Computed values

| Formula | Space group | System | Theory | E<sub>vac</sub> − E<sub>F</sub> [eV] |
|---|---|---|---|---|
| cubic PdCu<sub>3</sub>N (copper palladium nitride) | Pm-3m, cubic | (110) facet | DFT (r2SCAN) | 4.7 |
| rhombohedral SiB<sub>6</sub>CP<sub>6</sub>(11-20) surface | R3m, rhombohedral | - | r²SCAN+rVV10 | 5.3 |